Simulation summary

Ba2LuBiO6 [C2/m]
functional: DFT-HSE06
V/N: 15.5 Å³ per atom

C20H12I2N4O4 [Cc]
functional: r²SCAN+D3(BJ)
formation energy: -0.15 eV per atom